{"formula": "Sc5Pt2As", "sg": "I4/mcm", "xc": "r²SCAN", "wavelength of the dip in R(λ) [nm]": 440, "reflectivity at the dip [%]": 34}
{"formula": "Ca6Cr2N6H", "sg": "R-3", "xc": "r²SCAN", "elastic stiffness constant C11 [GPa]": 188, "elastic stiffness constant C12 [GPa]": 48.9, "elastic stiffness constant C13 [GPa]": 50.3, "elastic stiffness constant C33 [GPa]": 176, "elastic stiffness constant C44 [GPa]": 69.6, "elastic stiffness constant C14 [GPa]": 0.3}
{"formula": "AgCuRhMg", "sg": "F-43m", "xc": "r²SCAN", "imaginary part of the dielectric constant due to interband transitions at 0.5 eV": 34, "imaginary part of the dielectric constant due to interband transitions at 0.75 eV": 31, "imaginary part of the dielectric constant due to interband transitions at 1 eV": 30, "imaginary part of the dielectric constant due to interband transitions at 1.25 eV": 26, "imaginary part of the dielectric constant due to interband transitions at 1.5 eV": 25, "imaginary part of the dielectric constant due to interband transitions at 2 eV": 15}
{"formula": "Ga3AgHf2", "sg": "Cm", "xc": "r²SCAN", "compression modulus [GPa]": 126}
{"formula": "Zn3Rh2La2", "sg": "C2/m", "xc": "r²SCAN", "abs. cross section per particle volume (small sphere in water, 400–700 nm) [μm²/μm³]": 15, "abs. cross section per particle volume (small sphere in water, 700–1350 nm) [μm²/μm³]": 5.2}
{"formula": "Be4KP3", "sg": "P4/mmm", "xc": "r2SCAN shifted to the HSE06 gap", "computed E_onset − Eg [eV]": 0.33, "direct absorption edge (α = 10 μm⁻¹) [eV]": 4.03, "direct contribution to the absorption coefficient at 589 nm [per μm]": 3.1, "ideal PCE at 0.5 μm absorber thickness (direct transitions only) [%]": 21.2}
{"formula": "Ir4Ni3W2", "sg": "C2/m", "xc": "r²SCAN", "W-site Vzz [×10²¹ V/m²]": -8.67, "quadrupole asymmetry parameter for tungsten": 0.89}
{"formula": "Fe2Sr2Ge2C", "sg": "C2/m", "xc": "r²SCAN", "mean Bader basin volume V_Bader of Sr [Å3]": 18.9, "mean Bader basin volume V_Bader of Fe [Å3]": 14.8, "mean Bader basin volume V_Bader of Ge [Å3]": 27.4, "mean Bader basin volume V_Bader of C [Å3]": 16.0}
{"formula": "CeTl2Br6", "sg": "R-3", "xc": "r2SCAN+rVV10", "cell volume per atom [Å3/atom]": 34.1}
{"formula": "TaTeS", "sg": "P21/m", "xc": "r2SCAN+rVV10", "PDOS(EF) of tantalum 5d orbitals per eV per atom of Ta": 0.75, "PDOS(EF) of tellurium 5s orbitals per eV per atom of Te": 0.012, "PDOS(EF) of tellurium 5p orbitals per eV per atom of Te": 0.26, "PDOS(EF) of sulfur 3p orbitals per eV per atom of S": 0.16}
{"formula": "HgPbK2O4", "sg": "P2/m", "xc": "r2SCAN + SOC", "hole-band spin splitting [meV]": 0.00, "α (VB spin splitting) [eV Å]": 0.00, "CB spin splitting [meV]": 0.00, "conduction band spin splitting parameter αc [eV Å]": 0.00}
{"formula": "ZnZr", "sg": "Pnma", "xc": "r²SCAN", "R(450 nm) [%]": 54, "R(550 nm) [%]": 52, "R(633 nm) [%]": 53, "R(650 nm) [%]": 53}
{"formula": "AuV4C2As", "sg": "P-6m2", "xc": "r²SCAN", "plasma frequency ωp [eV]": 2.97, "r.m.s. Fermi speed [×10⁵ m/s]": 2.47, "resistivity–mean free path product (ρλ) [×10⁻¹⁶ Ω m²]": 15.3, "lowest Drude plasma frequency [eV]": 2.74, "max. plasma freq. [eV]": 3.08, "ρλ along the most favorable axis [×10⁻¹⁶ Ω m²]": 14.1}
{"formula": "BeRbBr3", "sg": "C2/m", "xc": "r2SCAN+rVV10", "effective mass of holes in the [10−1] direction [m_e]": 2.2, "hole effective mass along the b axis [m_e]": 3.8, "effective mass of holes at 25° to the ab-plane normal [m_e]": 6.3}
{"formula": "Cr3GaNa4O8", "sg": "R-3m", "xc": "r2SCAN+U", "effective mass of electrons [m_e]": 1.80}
{"formula": "In4CuY", "sg": "Cmcm", "xc": "r²SCAN", "plasma frequency ωp [eV]": 4.57, "r.m.s. Fermi speed [×10⁵ m/s]": 6.87, "resistivity–mean free path product (ρλ) [×10⁻¹⁶ Ω m²]": 17.5, "lowest Drude plasma frequency [eV]": 4.27, "max. plasma freq. [eV]": 4.86, "ρλ along the most favorable axis [×10⁻¹⁶ Ω m²]": 16.3}
{"formula": "Ga2ZnCa2", "sg": "C2/m", "xc": "r²SCAN", "enthalpy of formation [eV atom⁻¹]": -0.49}
{"formula": "Ca6SbO8", "sg": "Fm-3m", "xc": "r²SCAN", "ε1 at 633 nm": 4.0, "imaginary part of the dielectric constant at a wavelength of 633 nm": 0.28}
{"formula": "Cu2Sc2O5", "sg": "Pna21", "xc": "r²SCAN", "hole effective mass along the c axis [m_e]": 5.9, "m*h,a [m_e]": 6.6, "hole effective mass along the b axis [m_e]": 14}
{"formula": "NaScMo2O8", "sg": "P-3m1", "xc": "r²SCAN", "electronic band gap at the r2SCAN level without SOC [eV]": 4.11}
{"formula": "Sn5Ba3", "sg": "Fdd2", "xc": "r²SCAN", "plasma frequency ωp [eV]": 0.93, "r.m.s. Fermi speed [×10⁵ m/s]": 2.05, "resistivity–mean free path product (ρλ) [×10⁻¹⁶ Ω m²]": 136, "lowest Drude plasma frequency [eV]": 0.55, "max. plasma freq. [eV]": 1.10, "ρλ along the most favorable axis [×10⁻¹⁶ Ω m²]": 102}
{"formula": "SnGa3Zn2", "sg": "Cmcm", "xc": "r²SCAN", "Fermi-level density of states [per eV per atom]": 0.34}
{"formula": "PuHgCl6", "sg": "C2/m", "xc": "r2SCAN+rVV10", "shortest Pu–Cl bond length [Å]": 2.56, "shortest Hg–Cl bond length [Å]": 2.62}
{"formula": "α-Ti(HPO4)2·H2O", "xc": "r2SCAN+rVV10", "energy above the convex hull [meV atom⁻¹]": 0.0, "cohesive energy per atom [eV atom⁻¹]": 5.06, "D_calc [g/cm^3]": 2.72, "measured": "density 2.61 g/cm³ (α)"}